Calculated properties

[HSE06 on r2SCAN geometries] 4H-SiC (P63mc) with Be on 1.56% of the Si sites (7.6×10²⁰ cm⁻³), periodic array of neutral dopants, site beside 4 C (hexagonal), at the undoped r2SCAN lattice, site symmetry 3m, no spin-orbit coupling (remark: not checked against measurements; another form is close in energy, and other methods may prefer it; its carriers are neither clearly free nor bound): change in CBM energy due to doping, with the host atom cores as reference = 0.062 eV, spectral weight P_Km(k) of the conduction band edge state = 99 %, CBM weight on Be = 0.2 %, energy of the minority-spin conduction band edge relative to the majority-spin edge = 0.011 eV